{"compound": "clean ruthenium (0001) surface", "system": "reaction MoCl5 → MoCl4* + Cl* at a full inhibitor layer of bis(dimethylamino)dimethylsilane (bound by SiMe2(NMe2)2 → SiC6H17N2* + ½ H2; 1.9 per nm²), 1.57 nm² surface unit cell", "method": "r2SCAN+rVV10", "remark": "an unconfirmed saddle; the inhibitors move aside, over an unknown barrier", "atoms-in-molecules (AIM) charge of the reacting Ru atom at the transition state [e]": 0.08, "atoms-in-molecules (AIM) charge of the reacting Mo atom at the transition state [e]": 1.36, "atoms-in-molecules (AIM) charge of the reacting Cl atom at the transition state [e]": -0.54}